First-principles data

compound & space group & theory & optical reflectivity R at 450 nm [%] & optical reflectivity R at 550 nm [%] & optical reflectivity R at 633 nm [%] & optical reflectivity R at 650 nm [%] \\
\hline
Ni5SbP & P4/mmm, No. 123 & r2SCAN & 47 & 50 & 56 & 57 \\